formula & system & theory & remark & I$_{IR}$ per cell (E ⊥ surface) [km/mol] \\
\hline
(2×1) phase of Cl-covered Si(001) & band of the Si-Cl stretch of Cl bonded to Si (mixed with the Si-Si stretch of Si bonded to three Cl and Si; one mode per cell) at the reacting site after the step SiCl2(g) + Cl* → SiCl3* (at a surface Si atom), 2.4 nm² per periodic cell & rev-vdW-DF2 & not checked against measurements; the product may have lower forms & 2.9 \\
α-cristobalite SiO$_2$(101) with a single-silanol density of 4.9 nm⁻² & band of the skeletal bend at N bonded to two C and Hf (mixed with the Hf-N stretch of N bonded to two C and Hf; rock of CH3 bonded to N; one mode per cell) at the reacting site after the step O-H* + HfCp(NMe2)3 → O-Hf(C5H5)(NMe2)2* + HNMe2, 1.6 nm² per periodic cell & rev-vdW-DF2 & not checked against measurements; the product may have lower forms & 0.2 \\
β-Si$_3$N$_4$(0001) covered with NH$_2$ (6.0 nm⁻²) and NH (6.0 nm⁻²) & band of the C-C stretch of CH bonded to two C and Hf (mixed with the bend of CH bonded to two C and Hf; the 2nd highest in wavenumber of 3 such; 6 modes per cell) at the reacting site after the step N-H* + Hf(MeCp)2Me(OMe) → N-Hf(MeCp)2(OMe)* + CH4, 1.5 nm² per periodic cell & DFT (PBEsol) & not checked against measurements; the product may have lower forms & 6.0 \\